Computed values

Within DFT (r2SCAN), Mn5SiC (Cmcm) is found to have an elastic stiffness constant C44 of 85.0 GPa, an elastic stiffness constant C55 of 116 GPa and an elastic stiffness constant C66 of 119 GPa.
Ca4HoO(BO3)3 (Cm) was studied in DFT (r2SCAN), where its elastic stiffness constant C11 equals 184 GPa, its elastic stiffness constant C12 equals 71.8 GPa, its elastic stiffness constant C13 equals 85.7 GPa, its elastic stiffness constant C22 equals 187 GPa, its elastic stiffness constant C23 equals 72.3 GPa and its elastic stiffness constant C33 equals 170 GPa.
Within r2SCAN+rVV10, La4ZnTe3 (Cmmm) is found to have an elastic stiffness constant C11 of 91.9 GPa, an elastic stiffness constant C12 of 16.8 GPa, an elastic stiffness constant C13 of 62.3 GPa, an elastic stiffness constant C22 of 137 GPa, an elastic stiffness constant C23 of 12.7 GPa and an elastic stiffness constant C33 of 88.5 GPa.
Within r2SCAN+U, Mo8O23 (P2/c) is found to have an elastic stiffness constant C46 of -0.3 GPa.
Within DFT (r2SCAN), CaAuIn5 (P4/mmm) is found to have an elastic stiffness constant C11 of 87.0 GPa, an elastic stiffness constant C12 of 28.6 GPa, an elastic stiffness constant C13 of 41.4 GPa, an elastic stiffness constant C33 of 77.7 GPa, an elastic stiffness constant C44 of 8.7 GPa and an elastic stiffness constant C66 of 18.7 GPa.
ZnNiP2O7 (P-1) was studied in r2SCAN+U, where its elastic stiffness constant C24 equals 13.0 GPa, its elastic stiffness constant C25 equals -2.3 GPa, its elastic stiffness constant C26 equals 12.9 GPa, its elastic stiffness constant C34 equals 3.1 GPa, its elastic stiffness constant C35 equals -24.0 GPa and its elastic stiffness constant C36 equals 2.7 GPa.
Ru4Rh4Pt (I4/mmm) was studied in DFT (r2SCAN), where its elastic stiffness constant C11 equals 549 GPa, its elastic stiffness constant C12 equals 146 GPa, its elastic stiffness constant C13 equals 207 GPa, its elastic stiffness constant C33 equals 494 GPa, its elastic stiffness constant C44 equals 224 GPa and its elastic stiffness constant C66 equals 144 GPa.
Sr3Pd2Si4 (C2/m) was studied in DFT (r2SCAN), where its elastic stiffness constant C44 equals 42.7 GPa, its elastic stiffness constant C55 equals 52.6 GPa, its elastic stiffness constant C66 equals 40.4 GPa, its elastic stiffness constant C15 equals -7.6 GPa, its elastic stiffness constant C25 equals -16.5 GPa and its elastic stiffness constant C35 equals -20.2 GPa.
Ni2Sc2O7 (Fd-3m) was studied in r2SCAN+U, where its elastic stiffness constant C11 equals 419 GPa, its elastic stiffness constant C12 equals 139 GPa and its elastic stiffness constant C44 equals 138 GPa.
ordered PdSn0.5Ge0.5 (P21/c) was studied in DFT (r2SCAN), where its elastic stiffness constant C46 equals -2.5 GPa.
TiCu2 (Cmcm) was studied in DFT (r2SCAN), where its elastic stiffness constant C11 equals 239 GPa, its elastic stiffness constant C12 equals 128 GPa, its elastic stiffness constant C13 equals 81.8 GPa, its elastic stiffness constant C22 equals 258 GPa, its elastic stiffness constant C23 equals 88.4 GPa and its elastic stiffness constant C33 equals 268 GPa.
Within DFT (r2SCAN), Sr5AgO6 (C2/m) is found to have an elastic stiffness constant C44 of 37.1 GPa, an elastic stiffness constant C55 of 46.9 GPa, an elastic stiffness constant C66 of 35.1 GPa, an elastic stiffness constant C15 of 8.3 GPa, an elastic stiffness constant C25 of 2.8 GPa and an elastic stiffness constant C35 of 13.7 GPa.
Within DFT (r2SCAN), ThNiSi (I41md) is found to have an elastic stiffness constant C11 of 193 GPa, an elastic stiffness constant C12 of 86.5 GPa, an elastic stiffness constant C13 of 102 GPa, an elastic stiffness constant C33 of 187 GPa, an elastic stiffness constant C44 of 32.0 GPa and an elastic stiffness constant C66 of 56.1 GPa.
AgSe (C2/c) was studied in DFT (r2SCAN), where its elastic stiffness constant C46 equals 1.9 GPa.
Within r2SCAN+U, ZnCo2SbO6 (P1) is found to have an elastic stiffness constant C24 of 14.6 GPa, an elastic stiffness constant C25 of 0.9 GPa, an elastic stiffness constant C26 of 1.8 GPa, an elastic stiffness constant C34 of 4.5 GPa, an elastic stiffness constant C35 of -8.4 GPa and an elastic stiffness constant C36 of 2.1 GPa.
CoFeTi4S8 (P-1) was studied in DFT (r2SCAN), where its elastic stiffness constant C45 equals -12.7 GPa, its elastic stiffness constant C46 equals -2.5 GPa and its elastic stiffness constant C56 equals 0.7 GPa.
Cd(H2PO2)2 (C2/c) was studied in r2SCAN+rVV10, where its elastic stiffness constant C44 equals 13.2 GPa, its elastic stiffness constant C55 equals 10.8 GPa, its elastic stiffness constant C66 equals 5.2 GPa, its elastic stiffness constant C15 equals 4.1 GPa, its elastic stiffness constant C25 equals 0.3 GPa and its elastic stiffness constant C35 equals -0.7 GPa.
Pt2AlCrO8 (Immm) was studied in DFT (r2SCAN), where its elastic stiffness constant C11 equals 515 GPa, its elastic stiffness constant C12 equals 117 GPa, its elastic stiffness constant C13 equals 203 GPa, its elastic stiffness constant C22 equals 596 GPa, its elastic stiffness constant C23 equals 45.4 GPa and its elastic stiffness constant C33 equals 436 GPa.
Within DFT (r2SCAN), HfNiRhIn (F-43m) is found to have an elastic stiffness constant C11 of 215 GPa, an elastic stiffness constant C12 of 152 GPa and an elastic stiffness constant C44 of 82.1 GPa.
Hf5Rh6Au (Immm) was studied in DFT (r2SCAN), where its elastic stiffness constant C11 equals 267 GPa, its elastic stiffness constant C12 equals 167 GPa, its elastic stiffness constant C13 equals 149 GPa, its elastic stiffness constant C22 equals 252 GPa, its elastic stiffness constant C23 equals 173 GPa and its elastic stiffness constant C33 equals 275 GPa.
Within r2SCAN+rVV10, MnCr3Se8 (R-3m) is found to have an elastic stiffness constant C11 of 96.7 GPa, an elastic stiffness constant C12 of 30.7 GPa, an elastic stiffness constant C13 of 25.5 GPa, an elastic stiffness constant C33 of 50.6 GPa, an elastic stiffness constant C44 of 6.0 GPa and an elastic stiffness constant C14 of -0.7 GPa.
MnTiV4O12 (C2) was studied in r2SCAN+U, where its elastic stiffness constant C11 equals 102 GPa, its elastic stiffness constant C12 equals 56.5 GPa, its elastic stiffness constant C13 equals 28.5 GPa, its elastic stiffness constant C22 equals 100 GPa, its elastic stiffness constant C23 equals 26.5 GPa and its elastic stiffness constant C33 equals 84.7 GPa.
Within DFT (r2SCAN), C14 Laves phase ScTc2 is found to have an elastic stiffness constant C11 of 248 GPa, an elastic stiffness constant C12 of 200 GPa, an elastic stiffness constant C13 of 155 GPa, an elastic stiffness constant C33 of 291 GPa and an elastic stiffness constant C44 of 31.8 GPa.
Within r2SCAN+rVV10, CuAlP2S6 (R3) is found to have an elastic stiffness constant C11 of 145 GPa, an elastic stiffness constant C12 of 40.9 GPa, an elastic stiffness constant C13 of 4.2 GPa, an elastic stiffness constant C33 of 36.2 GPa, an elastic stiffness constant C44 of 7.4 GPa and an elastic stiffness constant C14 of -0.9 GPa.